Calculated properties

* α-quartz SiO2 in P3221, N on O's site, charge 0, spin 1/2, about C1 symmetry, nucleus: O with 2 Si at 1.61 Å, 2.66 Å from the atom with the most spin: r²SCAN on HSE06 geometries (remark: in a test radical the isotropic part was over 25% off the all-electron value) a_iso(¹⁷O) -13.8 MHz, anisotropic ¹⁷O hyperfine coupling constant b (A∥ = a + 2b) -5.74 MHz
* regular Ga-O bonding site near the all-amorphous interface of Al₂O₃ on In₃GaZn₂O₈, 0.4 Å into the amorphous Al2O3 from interface 1, total charge 0, reaction: Ga-O + H2O → Ga-OH + H-O: r²SCAN (remark: one path at one site in one model; may include a change elsewhere in the stack; not checked against measurements) Ea (forward) 0.92 eV
* clean W(110) surface, reaction Ru(tmm)(CO)3 → Ru(tmm)(CO)3* (between the inhibitors; Ru(tmm)(CO)3 = tricarbonyl(trimethylenemethane)ruthenium) at a full inhibitor layer of (dimethylamino)trimethylsilane (bound by SiMe3(NMe2) → SiC5H14N* + ½ H2; 2.0 per nm²), 1.48 nm² supercell: r²SCAN+rVV10 (remark: not checked against measurements) adsorbed-product state energy with respect to the isolated reactants -2.49 eV
* SiH₄ on the (101̄1) surface of ruthenium: rev-vdW-DF2 (remark: this method missed its lab check; some starts fell apart, so it may be short-lived) E_ads (negative if bound) -2.22 eV